{"compound": "ZrTa2C3", "space_group": "P21/m", "method": "PET-OMat-S (machine-learned potential)", "volume [Å^3/atom]": 12}
{"compound": "Sn2Ge2Se3Te", "space_group": "Pm", "method": "DFT-LDA", "volume [Å^3/atom]": 25}
{"compound": "RbKBrI", "space_group": "P4/mmm", "method": "DFT (PBE)", "unit-cell parameter a [angstrom]": 5.003, "unit cell dimension c [angstrom]": 7.200, "volumetric mass density [g/cc]": 3.053, "mean nearest-neighbour (NN) spacing [angstrom]": 3.538, "closest atom–atom distance [angstrom]": 3.538}
{"compound": "CsSrCl3 (cesium strontium chloride)", "space_group": "Cmcm", "method": "DFT (PBEsol)", "volume [Å^3/atom]": 33}
{"compound": "aurostibite (gold diantimonide)", "method": "SCAN", "DOS within ~0.4 eV of E_F [states/eV per atom]": 0.404}
{"compound": "LaMn2Ge2", "space_group": "I4/mmm", "system": "neutral missing La atom (V_La), 25-atom simulation cell", "method": "DFT (PBE)", "mean outward displacement of first-shell atoms from the defect site [angstrom]": -0.009, "max. displacement of host atoms [angstrom]": 0.048}
{"compound": "NbMoSe4", "space_group": "P-6m2", "system": "neutral missing Mo atom (V_Mo), 24-atom simulation cell", "method": "GFN1-xTB (tight binding)", "remark": "doubtful: it relaxed to a cell whose proportions differ from the given one's by over 8%", "DOS within ~0.4 eV of E_F [states/eV per atom]": 0.855}
{"compound": "trigonal Te", "space_group": "P3121", "system": "I substituting for Te, under +1.2% of biaxial strain in the (0001) plane, 1 in 27", "method": "PBE+D3(BJ)", "remark": "doubtful", "ΔE_sub [eV]": -0.1}
{"compound": "TiTaAlC", "space_group": "P-3m1", "system": "Nb substituting for Ti, 12.5% Nb", "method": "DFT (PBEsol)", "unit-cell parameter a [angstrom]": 3.059, "unit cell dimension c [angstrom]": 13.75, "mean dopant-site bond length (CN = 3) [angstrom]": 2.138, "change in average atomic volume [%]": 0.100}
{"compound": "CsRb3Cl4", "space_group": "Im-3m", "method": "DFT (PBE)", "calculated band gap E_g [eV]": 5.1}
{"compound": "Ta3Nb3CN2", "space_group": "P3", "method": "DFT (PBEsol)", "heat of formation [eV per atom]": -0.9}
{"compound": "Al2SeS", "system": "sheet", "method": "HSE06@PBE", "remark": "doubtful", "ionization energy [eV]": 6.6}
{"compound": "NiAs-type SnCu", "system": "neutral interstitial H atom (H_i), 32-atom simulation cell", "method": "DFT (PBEsol)", "max. displacement of host atoms [angstrom]": 0.165}
{"compound": "Al3In2As3Sb2", "space_group": "Cm", "method": "DFT (PBEsol)", "volume [Å^3/atom]": 27}
{"compound": "Hf2Zr2C3N", "space_group": "R-3m", "method": "DFT (PBEsol)", "DOS within ~0.4 eV of E_F [states/eV per atom]": 0.169}
{"compound": "AgInS2 (silver indium sulfide)", "space_group": "P3m1", "system": "(11-20) facet, 6.1 Å thick film", "method": "DFT (PBEsol)", "ionization energy [eV]": 5.5}